Simulation summary

DFT-r2SCAN gives a (100) slab of orthorhombic Ti3Sn7O20 in Cmmm, orthorhombic a surface energy of 1.11 J m-2.

DFT-r2SCAN predicts that a (111) slab of cubic Mg3Al2 in P4132, cubic has a surface energy of 0.79 J m-2.

DFT-r2SCAN predicts that a (10-11) slab of rhombohedral Ra2Pb(AsO4)2 in R-3m, rhombohedral has a surface energy of 0.39 J m-2.

r²SCAN+rVV10 gives a (312) slab of tetragonal Th2Al in I4/mcm, tetragonal a surface energy of 1.48 J m-2.

DFT-r2SCAN predicts that a (111) slab of tetragonal V4MoMn in P4/mmm, tetragonal has a surface energy of 2.71 J m-2.

DFT-r2SCAN gives a (211) slab of orthorhombic RuIr3O8 in Immm, orthorhombic a surface energy of 1.90 J m-2.

r²SCAN+rVV10 gives a (100) slab of tetragonal Na2HgSiTe4 in I-42m, tetragonal a surface energy of 0.28 J m-2.

DFT-r2SCAN predicts that the (100) surface of Sr4Sb2Te in I-42d has a surface energy of 0.56 J m-2.

r²SCAN+rVV10 gives the (010) surface of Mg2CdSeS2 in Cmc21 a surface energy of 0.62 J m-2.

r²SCAN+rVV10 predicts that a (001) slab of monoclinic KMgSbTe3 in P21/m, monoclinic has a surface energy of 0.35 J m-2.

DFT-r2SCAN predicts that a (11-20) slab of rhombohedral CaTiO3 in R3c, rhombohedral has a surface energy of 1.24 J m-2.

DFT-r2SCAN predicts that a (001) slab of orthorhombic ZrNiAu in Pnma, orthorhombic (non-spin-polarized) has a surface energy of 1.84 J m-2.

DFT-r2SCAN predicts that a (211) slab of cubic Y16Rh15In in Fm-3m, cubic has a surface energy of 1.39 J m-2.

RPBE predicts that a (110) slab of cubic Ni3RhGe8 in Pm-3m, cubic (non-spin-polarized) has a surface energy of 0.67 J m-2.

DFT-r2SCAN gives a (20-1) slab of monoclinic YAuTe2 in Cm, monoclinic (remark: may be polar) a surface energy of 0.18 J m-2.

r²SCAN+rVV10 gives a (310) slab of tetragonal Cd4BeSe5 in I-4, tetragonal a surface energy of 0.63 J m-2.

DFT-r2SCAN gives a (10-1) slab of double perovskite Sr2ErMoO6 (remark: perhaps lowered by a distortion) a surface energy of 1.17 J m-2.

DFT-r2SCAN gives the (021) surface of Pd3Sb in Pmmn a surface energy of 1.10 J m-2.

DFT-r2SCAN predicts that a (210) slab of orthorhombic AgGaO2 in Pna21, orthorhombic has a surface energy of 1.02 J m-2.

r²SCAN+rVV10 gives the (021) surface of GeI2Cl in C2/m a surface energy of 0.11 J m-2.

r²SCAN+rVV10 predicts that a (130) slab of orthorhombic CsNdCdTe3 in Cmcm, orthorhombic has a surface energy of 0.37 J m-2.

DFT-r2SCAN gives the (10-11) surface of CaAl2P2 in P63/mmc a surface energy of 1.03 J m-2.

DFT-r2SCAN predicts that the (100) surface of Ba6RhPt2 in Pnnm has a surface energy of 0.43 J m-2.

DFT-r2SCAN predicts that the (100) surface of Y4AlSe3 in I4/mmm has a surface energy of 0.65 J m-2.

DFT-r2SCAN gives a (21-30) slab of hexagonal KGeAs in P63mc, hexagonal a surface energy of 0.48 J m-2.

DFT-r2SCAN predicts that the (11-22) surface of Ti3O in P312 has a surface energy of 2.14 J m-2.

r²SCAN+rVV10 gives a (001) slab of orthorhombic LaGe in Pnma, orthorhombic a surface energy of 0.96 J m-2.

When Ag (Fm-3m) is measured, the mean surface energy is 1.14 J/m² (crystal-vapor). r²SCAN+rVV10 gives a (111) slab of Ag a surface energy of 1.19 J m-2.

r²SCAN+rVV10 predicts that the (101) surface of GdPt in Pnma has a surface energy of 1.46 J m-2.

DFT-r2SCAN predicts that a (31-1) slab of monoclinic Mn5Ga in C2/m, monoclinic has a surface energy of 1.63 J m-2.

DFT-r2SCAN predicts that a (10-13) slab of trigonal Mn6Co5Ga in P3m1, trigonal has a surface energy of 2.18 J m-2.

DFT-r2SCAN gives the (102) surface of SrBe8Cd7Si16As32 in I-4 a surface energy of 0.69 J m-2.